First-principles data

r2SCAN on r2SCAN+rVV10 geometries predicts that a surface O atom (bonded to Si; accepting an H bond from N, accepting an H bond from O; 0.1 Å above the adsorbate-free surface's top heavy atom) beside intact adsorbed HNMe2 on α-quartz SiO2(0001) with a geminal silanol density of 9.7 nm⁻² (coverage 0.70 per nm²) has an initial-state Bader charge of O (no core hole) of -1.50 e and a net Bader charge of the core-ionized oxygen atom, core-hole charge included of -0.84 e.
DD-r2SCAN gives a substitutional titanium impurity at the hafnium site (TiHf) in ferroelectric orthorhombic HfO2 (net spin 2 μB at charge +2 and 1 μB at charge +1) (remark: the same atoms are lower as another defect; such values missed their lab check) an effective phonon energy at charge +2, +2/+1 configuration coordinate of 26 meV, an E(q = +1, R_eq of q = +2) − E(q = +1, R_eq of q = +1) of 1.39 eV, a Huang-Rhys parameter for charge state +1, from the relaxed geometry of charge state +2 of 43, an effective phonon energy at charge +1, +2/+1 configuration coordinate of 28 meV and an emission linewidth at 0 K for electron capture by the +2 charge state of 0.53 eV.
r2SCAN+rVV10//rev-vdW-DF2 gives the reaction Pt(CH3C(O)CHC(CH2)O)* → Pt* + CH3C(O)CHC(CH2)O* on Si-terminated PtSi(011) (axes b < a < c) (remark: this method puts whole depositions too far uphill) a reaction energy for separately adsorbed reactants and products of -0.14 eV.
RPBE//r2SCAN+rVV10 predicts that the reaction 1/2 Cl2(g) → Cl(surface) on Mo(100) slab, initially bare, with Cl surface coverage of 2.5 atoms per square nanometre (0.79 nm² cell) (remark: r2SCAN+rVV10 missed its lab check; r2SCAN+rVV10's magnetism here may be an artefact) has a mean energy of reaction for building up this coverage from zero of -2.87 eV and a mean energy change of the reaction on going from 1.3 nm⁻² to this coverage of -2.88 eV.
HSE06 on r2SCAN geometries gives an O atom (bonded to 1 In and 3 Zn; 3.12 Å from the defect) at an O vacancy (charge +2; the missing O was bonded to 1 Ga and 3 Zn; nearest metals Zn at 2.1 Å, Zn at 2.6 Å, Zn at 2.7 Å, Ga at 2.9 Å and In at 3.5 Å) in amorphous InGaZnO4 (remark: such values missed their lab check; a learned potential made the glass) a ¹⁷O quadrupole coupling C_Q (eQV_zz/h) of -1.89 MHz.
HSE06 on r2SCAN+rVV10 geometries predicts that a free-standing (100) film of 6 cation layers cut from polar orthorhombic (Pca21) Hf0.5Zr0.5O2 (polar axis c, Hf and Zr in alternate planes, bare) (remark: not checked against measurements; the k-mesh can miss a band edge) has a depth of the bulk conduction band minimum below the vacuum level of the positive polar face of 2.91 eV and an electron affinity of the P− face measured from the bulk E_C of 3.11 eV.
PBEsol on HSE06 geometries gives the tin–vacancy pair (SnSi–VSi) in Si-I (charge -1, spin 1/2, about C2h symmetry, nucleus: Si with 4 Si at 2.35 to 2.36 Å, 3.9 Å from the atom with the most spin, mean of 4 alike) (remark: sensitive to the k-mesh; the isotropic part lacks core polarization) a ²⁹Si isotropic hyperfine coupling constant of -4.51 MHz and a ²⁹Si anisotropic HFCC A_aniso (A∥ = A_iso + 2A_aniso) of -2.07 MHz.
HISS + transition-state theory with a kT/h prefactor gives N_2O≡Si dangling bond near the Si(001)/Si4O5N2 interface (1.9 Å into the amorphous Si4O5N2 from interface 1, total charge 0, reaction: Si-H + HCl → Si-Cl + H2) (remark: one path at one site in one model; not checked against measurements) a log10 of the ZPE-corrected forward rate constant in s⁻¹ at 125 °C of -12.1, a log10 of the ZPE-corrected forward rate constant in s⁻¹ at 400 °C of -1.7, a log10(k_rev/s⁻¹) with zero-point energy correction at 125 °C of -16.7 and a log10(k_rev/s⁻¹) with zero-point energy correction at 400 °C of -4.4.
r2SCAN with half a core hole gives an O atom (neighbours Ga at 1.88 Å (which has 5 O), Ga at 1.92 Å (5 O), Ga at 1.96 Å (5 O)) in amorphous Ga2O3 (defect-free, quenched sample 4, 1 eV broadening, energy scale calibrated to ZnO's measured peak) (remark: not checked against measurements; a learned potential made the glass) an oxygen K-edge photoabsorption cross section at peak 1 of 3 of 1.26 Mb, an O K-edge XAS peak cross-section (peak 2 of 3) of 0.76 Mb and a σ_abs at the 3rd of 3 O K-edge peaks of 0.96 Mb.
r2SCAN-D4//ωB97X-D3(BJ) predicts that the electron-impact fragmentation of TiO(OH) gas into the positive ion TiO⁺ and the negative ion OH⁻ (remark: not checked against measurements) has a 0 K thermochemical limit for the reaction of 9.94 eV.
B2GP-PLYP-D3(BJ)//ωB97X-D3(BJ) predicts that dissociative ionization of gaseous Si(NCO) to Si + NCO⁺ + 2 e⁻ by electron impact (remark: not checked against measurements) has a 0 K thermochemical limit for the reaction of 16.47 eV.
ωB97M-V//PBE0-D3(BJ) gives the gas-phase reaction [Zr(vinyl)4]2 → 2 Zr(vinyl)4 (remark: not checked against measurements) a ΔH_diss(298 K) of 70.9 kJ/mol, a reaction Gibbs free energy at 298 K and 1 bar of 4 kJ/mol, a reaction Gibbs free energy at 500 K and 1 bar of -40 kJ/mol and a reaction Gibbs free energy at 700 K and 1 bar of -82 kJ/mol.
optB88-vdW//rev-vdW-DF2 gives the reaction CH3CH2CH3* → CH3CH2CH2* + H* on Ru(10-11) (remark: the same calculation in rev-vdW-DF2 missed its lab check) a forward activation barrier from the adsorbed reactant of 0.62 eV and an E_TS − E(gas-phase reactant) of 0.09 eV.
r²SCAN gives S segregant at the N-terminated Rh(111)/TiN(111) coincidence interface (substituting on the most compressed Rh site, one solute atom per 1.00 nm², matched at 16:13 surface cells, rotated by 13.9°, TiN strained by -0.4% and -0.4%) (remark: not checked against measurements; an idealized interface, with no sites tried inside the TiN) a solute segregation energy, referenced to a substitutional site in bulk Rh (negative values favour segregation) of -1.18 eV.
GGA-PBEsol gives monoclinic (P21/c) HfO2 with Sr on 6.25% of the cation sites and compensating vacancies on 3.12% of the O sites, with the dopants filling adjacent cation planes in turn, normal to the polar phase's b axis (stress-free, Hf30Sr2O62 cell) (remark: not checked against measurements) a shortest axis of the pseudocubic unit cell of 5.104 angstrom, a second-longest pseudocubic lattice parameter of 5.228 angstrom and a long-axis lattice parameter of the pseudocubic cell of 5.296 angstrom.
r²SCAN predicts that interstitial Ni in zinc-blende SiGe in F-43m (an ordered alloy, in its lowest form at each charge) (remark: not checked against measurements) has a lowest principal elastic dipole moment at charge 0 (positive sign: defect expands the lattice) of 2.1 eV, an intermediate eigenvalue of the elastic dipole tensor in charge state 0 (positive for lattice expansion) of 2.1 eV and a P_1 in the 0 charge state (elastic dipole principal values ordered P_1 ≥ P_2 ≥ P_3, positive for dilatation of the crystal) of 4.8 eV.